{"formula": "C on Si's site near the interface of SiO2 on the polar faces of 4H-SiC", "case": "3.2 Å into the 4H-SiC from interface 1, the Si face, (0001), of 4H-SiC against SiO2", "xc": "TASK", "remark": "one site in one model; shallow levels aren't counted", "thermodynamically stable charge state with E_F at the 4H-SiC valence band maximum [e]": 0.00, "stable charge state for E_F at the 4H-SiC conduction band minimum [e]": -1}